{"compound": "strontium vanadium arsenide SrVAs₂", "space_group": "I4/mmm", "method": "GGA-PBE", "remark": "doubtful: it includes the strain energy of another functional's geometry", "formation enthalpy [eV per atom]": -0.70}
{"compound": "SnGe₂SiO₈", "space_group": "C2", "method": "rSCAN", "remark": "doubtful: it includes the strain energy of another functional's geometry", "formation enthalpy [eV per atom]": -1.96}
{"compound": "rocksalt ZnO", "space_group": "Fm-3m", "lab value": "ZnO (P63mc): formation enthalpy = -348.28 kJ/mol (298.15 K)", "method": "SevenNet-l3i5+D3(BJ) (machine-learned potential)", "formation enthalpy [eV per atom]": -1.35}
{"compound": "HgMg3S3Se", "space_group": "P3m1", "method": "LDA", "remark": "doubtful: it includes the strain energy of another functional's geometry", "formation enthalpy [eV per atom]": -1.12}
{"compound": "vanadium carbide VC", "space_group": "P6₃/mmc", "system": "started as NiAs type", "lab value": "VC (Fm-3m): formation enthalpy = -101.78 kJ/mol (298 K)", "method": "LDA", "formation enthalpy [eV per atom]": -0.27}
{"compound": "lanthanum gadolinium hydride LaGdH₆", "space_group": "R-3m", "method": "PET-OMat-S (machine-learned potential)", "formation enthalpy [eV per atom]": -0.59}
{"compound": "NbIn7", "space_group": "Im-3m", "method": "MACE-MPA-0 (machine-learned potential)", "formation enthalpy [eV per atom]": 0.16}
{"compound": "molybdenum rhenium sulfide Mo₃ReS₈", "space_group": "Pmm2", "method": "rev-vdW-DF2", "remark": "doubtful: it includes the strain energy of another functional's geometry", "formation enthalpy [eV per atom]": -0.89}